Calculated properties

We ran WC on trigonal InKS2 in #156 (remark: doubtful: it includes the strain energy of another functional's geometry) and found that its E_f is -0.85 eV atom⁻¹.

We ran r2SCAN on rhombohedral Rb4SSe in #166 and found that its E_f is -1.24 eV atom⁻¹.

When rhombohedral Ga2TeSe in #160 is calculated with MACE-MPA-0+D3(BJ) (machine-learned potential), the E_f is -0.45 eV atom⁻¹.

When TiCuB in Cmcm is calculated with MACE-MPA-0 (machine-learned potential), the E_f is -0.55 eV atom⁻¹.

When tetragonal Al5Pd in #140 is calculated with HSE06, the E_f is -0.38 eV atom⁻¹.

We ran PET-MAD-S 1.6 (machine-learned potential) on MgHfF6 in Fm-3m and found that its E_f is -4.01 eV atom⁻¹.

When TiTaWMo in Cmm2 is calculated with AM05, the E_f is -0.04 eV atom⁻¹.

When Sc3RhAl3Sn2 in P-62m is calculated with LDA, the E_f is -0.75 eV atom⁻¹.

When MnAgF6 in R-3 is calculated with PBEsol, the E_f is -1.86 eV atom⁻¹.

We ran r²SCAN+SOC on tetragonal InAgSn in #129 and found that its E_f is 0.10 eV atom⁻¹.

When rhombohedral TiHgO3 in #148 is calculated with HSE06, the E_f is -1.98 eV atom⁻¹.

When tetragonal TaNa2RbSe4 in #121 is calculated with AM05, the E_f is -1.06 eV atom⁻¹.

When tetragonal CuBaSiGe2 in #107 is calculated with PBEsol, the E_f is -0.40 eV atom⁻¹.

We ran PBEsol on trigonal AlInCaCl6 in #149 and found that its E_f is -1.70 eV atom⁻¹.

We ran RPA@r²SCAN on rhombohedral ZrHfSiP in #160 and found that its E_f is -0.89 eV atom⁻¹.

When tetragonal AgAu6 in #123 is calculated with r²SCAN+rVV10, the E_f is 0.04 eV atom⁻¹.